DFT results

| crystal | symmetry | system | method | volume [Å³/atom] |
|---|---|---|---|---|
| As1 F1 Li4 | R3̄m | - | PET-MAD-S 1.6 (machine-learned potential) | 13.2 |
| ordered Hf₀.₂₅Ti₀.₇₅Si | P2₁/m | P21/m chemical order, 30% hetero-pairs | DFT (LDA) | 14.8 |